Crystal; Symmetry; Case; experiment; Method; Remark; Result
Mg3Mn2HgTe6; P3m1, trigonal; -; -; mTASK; not the ground state; largest spin moment on one atom 4.635 μB
Ba2V2Se2OF2; I4/mmm; +0.75% uniaxial strain along [100]; -; r2SCAN+D3(BJ); not the ground state; "largest spin moment on one atom 2.359 μB; energy relative to the unstrained cell 0.419 meV/atom; uniaxial stress, positive in tension 0.939 GPa"
VInSbF6; P3, trigonal; +1% isotropic strain within the (0001) plane; -; r2SCAN; -; largest spin moment on one atom 2.362 μB
Ca4CdCuO6; C2/m, monoclinic; -; -; TPSS; -; largest spin moment on one atom 0.502 μB
Li3RhO4; Cmmm, orthorhombic; -; -; LDA; -; largest spin moment on one atom 0.892 μB
vanadium ditelluride; P-6m2, hexagonal; +2% biaxial strain parallel to (0001), zero out-of-plane strain; -; r2SCAN+rVV10; -; "largest spin moment on one atom 1.340 μB; energy relative to the unstrained cell 7.678 meV/atom; mean in-plane stress, positive in tension 2.074 GPa"
VMoF6; R-3, rhombohedral; uniaxial strain ∥ [11-20]: +2.25%; -; r2SCAN; -; "largest spin moment on one atom 1.923 μB; energy relative to the unstrained cell 0.678 meV/atom; uniaxial stress, positive in tension 0.743 GPa"
cubic perovskite strontium ferrate(IV); -; -; ordered moment 2.7 μB (cubic perovskite, for Fe, spiral order, near-stoichiometric oxygen); M06-SX; -; largest spin moment on one atom 3.811 μB
B-gadolinium oxide; -; -; -; HSE06; -; largest spin moment on one atom 6.931 μB
Cr2InGaO6; Pm, monoclinic; -; -; rev-vdW-DF2+U; -; largest spin moment on one atom 2.930 μB
Cd2MnI5Cl; Cm; +3% uniaxial strain along [100], other dimensions held; -; LDA; -; "largest spin moment on one atom 4.516 μB; energy relative to the unstrained cell 5.036 meV/atom; uniaxial stress, positive in tension 1.734 GPa"
GdTlS2; R-3m, rhombohedral; -; -; B1WC; -; largest spin moment on one atom 6.846 μB
ZrVI6; P-31m, trigonal; 4 GPa; -; LDA; not the ground state; largest spin moment on one atom 1.944 μB
CrTiSi3C5; P3m1; +1% biaxial strain in the (0001) plane; -; N12; -; "largest spin moment on one atom 1.903 μB; energy relative to the unstrained cell 2.883 meV/atom; mean in-plane stress, positive in tension 4.336 GPa"
CaMo2O4; I41/amd; -; -; PBEsol+SOC; -; "largest spin moment on one atom 1.636 μB; largest orbital moment on one atom, in size 0.051 μB"
Fr2MoCuI6; Fm-3m, cubic; 1.5 GPa; -; WC; not the ground state; largest spin moment on one atom 2.284 μB
AgCr4NiS8; F-43m, cubic; -; -; HSE06; doubtful; largest spin moment on one atom 2.985 μB
GdTeF; P4/nmm, tetragonal; -; -; PBEsol+U; -; largest spin moment on one atom 6.879 μB
In2MnZnF6; Fm-3m; +2% biaxial strain in the (110) plane; -; LDA+U; -; "largest spin moment on one atom 4.543 μB; energy relative to the unstrained cell 3.652 meV/atom; mean in-plane stress, positive in tension 2.102 GPa"
FrMnCl3; P63/mmc, hexagonal; -; -; vdW-DF-cx+U+SOC; not the ground state; "largest spin moment on one atom 4.595 μB; largest orbital moment on one atom, in size 0.001 μB"
Mg2Sc2MoWO8; C2/m, monoclinic; -; -; HSE06; "not the ground state; doubtful: a reported test of magnetic order or of stability may not show what is said of it"; largest spin moment on one atom 1.719 μB
La2TiInO6; R-3, rhombohedral; -; -; r2SCAN; -; largest spin moment on one atom 0.672 μB
gadolinium pyrosilicate; C2/m, monoclinic; +1.5% isotropic strain within the (100) plane; -; HSE06; -; "largest spin moment on one atom 6.937 μB; energy relative to the unstrained cell 3.597 meV/atom; mean in-plane stress, positive in tension 2.854 GPa"
CaMgVI6; P312, trigonal; -1% isotropic strain within the (0001) plane; -; r2SCAN+rVV10; -; largest spin moment on one atom 2.649 μB
AgMnCdAlO4; I-4, tetragonal; -; -; HSE06; -; "largest spin moment on one atom 4.280 μB; energy of mixing from AgCd2AlO4 and AgMn2AlO4 in the I-42m structure -6.230 meV/atom"
CaMnF6; R-3m; -; -; N12; -; largest spin moment on one atom 2.622 μB
Mn2Bi; P4/nmm, tetragonal; -; -; r2SCAN; not the ground state; largest spin moment on one atom 4.168 μB
Cs2MoOF5; I4mm; -2.4% biaxial strain in the (001) plane; -; HSE06; -; "largest spin moment on one atom 0.534 μB; energy relative to the unstrained cell 1.748 meV/atom; mean in-plane stress, positive in tension -0.537 GPa"
CaMnTe2O8; C2/m, monoclinic; -; -; r2SCAN0; -; largest spin moment on one atom 2.749 μB
MnZn3Se4; P-42m; -; -; r2SCAN+rVV10; -; largest spin moment on one atom 4.405 μB
CoSnCl4F2; P-1; -; -; HSE06; -; largest spin moment on one atom 2.705 μB
gadolinium vanadate; P4/nbm, tetragonal; -; -; PBEsol+U; -; largest spin moment on one atom 6.848 μB